Task: estimate the DFT-r2SCAN result for BaLaAl2Ge in Cmcm.
Answer: CIELAB lightness 74, CIELAB a* (+ red, − green) -2, CIELAB b* 2 and C* 3

Task: estimate the r2SCAN+rVV10 result for Y<sub>6</sub>AsP<sub>2</sub>Te<sub>3</sub> in C2/m.
Answer: CIELAB lightness 58, CIELAB a* (+ red, − green) 0.00, CIELAB b* -4 and C* 4

Q: What does DFT-r2SCAN give for Ni<sub>4</sub>PdAlP in P4/mmm?
A: The CIELAB lightness is 82, the CIELAB a* (+ red, − green) is 3, the CIELAB b* is 4 and the C* is 4.

Task: estimate the DFT-r2SCAN result for LaPt<sub>4</sub>GaAl<sub>2</sub> in R-3m.
Answer: CIELAB lightness 83, CIELAB a* (+ red, − green) -2, CIELAB b* 14 and C* 14

Q: What does DFT-r2SCAN give for Y<sub>2</sub>AgHg in Fm-3m?
A: The CIELAB lightness is 71, the CIELAB a* (+ red, − green) is 0.00, the CIELAB b* is 6 and the C* is 6.

Task: estimate the DFT-r2SCAN result for CaLaPt in Amm2.
Answer: CIELAB lightness 75, CIELAB a* (+ red, − green) 3, CIELAB b* 14 and C* 15

Q: What does DFT-r2SCAN give for Mg<sub>3</sub>Ni<sub>4</sub>As<sub>4</sub> in Immm?
A: The CIELAB lightness is 71, the CIELAB a* (+ red, − green) is 0.00, the CIELAB b* is 3 and the C* is 3.

Q: What does DFT-r2SCAN give for Zr3Pd2Al in P4/mmm?
A: The CIELAB lightness is 77, the CIELAB a* (+ red, − green) is 1, the CIELAB b* is 4 and the C* is 4.

Q: What does DFT-r2SCAN give for La2Pd7Al12 in P-6?
A: The CIELAB lightness is 77, the CIELAB a* (+ red, − green) is -1, the CIELAB b* is 2 and the C* is 2.

Q: What does DFT-r2SCAN give for ZrNbAg in P4/nmm?
A: The CIELAB lightness is 81, the CIELAB a* (+ red, − green) is -2, the CIELAB b* is 2 and the C* is 3.

Q: What does DFT-r2SCAN give for Hf<sub>3</sub>V<sub>8</sub>W in P3m1?
A: The CIELAB lightness is 83, the CIELAB a* (+ red, − green) is 0.00, the CIELAB b* is 0.00 and the C* is 1.

Task: estimate the r2SCAN+rVV10 result for La<sub>6</sub>Pt<sub>2</sub>AsSe<sub>3</sub> in C2/m.
Answer: CIELAB lightness 55, CIELAB a* (+ red, − green) -5, CIELAB b* -7 and C* 8

Task: estimate the r2SCAN+rVV10 result for La<sub>3</sub>BiO in Pm-3m.
Answer: CIELAB lightness 67, CIELAB a* (+ red, − green) 8, CIELAB b* -1 and C* 8

Q: What does DFT-r2SCAN give for YMgCuGa in F-43m?
A: The CIELAB lightness is 74, the CIELAB a* (+ red, − green) is 3, the CIELAB b* is -7 and the C* is 8.

Task: estimate the DFT-r2SCAN result for YFe<sub>2</sub>Si<sub>2</sub> in I4/mmm.
Answer: CIELAB lightness 73, CIELAB a* (+ red, − green) 0.00, CIELAB b* 7 and C* 7

Task: estimate the DFT-r2SCAN result for V<sub>6</sub>RuRh in Cmmm.
Answer: CIELAB lightness 82, CIELAB a* (+ red, − green) 4, CIELAB b* 3 and C* 5

Q: What does DFT-r2SCAN give for Y<sub>5</sub>Au<sub>4</sub>Ga in P4/mmm?
A: The CIELAB lightness is 76, the CIELAB a* (+ red, − green) is 0.00, the CIELAB b* is 10 and the C* is 10.

Task: estimate the DFT-r2SCAN result for La2PdSi3 in P6/mmm.
Answer: CIELAB lightness 74, CIELAB a* (+ red, − green) 0.00, CIELAB b* 1 and C* 1

Q: What does DFT-r2SCAN give for HfRhAl<sub>5</sub> in P4/mmm?
A: The CIELAB lightness is 77, the CIELAB a* (+ red, − green) is 0.00, the CIELAB b* is 3 and the C* is 3.

Q: What does DFT-r2SCAN give for CaC2-type lutetium dicarbide in I4/mmm?
A: The CIELAB lightness is 97, the CIELAB a* (+ red, − green) is -4, the CIELAB b* is 11 and the C* is 12.

Task: estimate the DFT-r2SCAN result for CaYMg<sub>14</sub> in P4/mmm.
Answer: CIELAB lightness 91, CIELAB a* (+ red, − green) 0.00, CIELAB b* 2 and C* 2

Q: What does DFT-r2SCAN give for dichromium carbide (Cr<sub>2</sub>C) in P-3m1?
A: The CIELAB lightness is 82, the CIELAB a* (+ red, − green) is -3, the CIELAB b* is 3 and the C* is 4.

Task: estimate the DFT-r2SCAN result for La<sub>3</sub>Rh<sub>7</sub>Sb<sub>4</sub> in C2/m.
Answer: CIELAB lightness 76, CIELAB a* (+ red, − green) 0.00, CIELAB b* 5 and C* 5

Q: What does DFT-r2SCAN give for Er2Mn3Si5 in P4/mnc?
A: The CIELAB lightness is 75, the CIELAB a* (+ red, − green) is 0.00, the CIELAB b* is 1 and the C* is 1.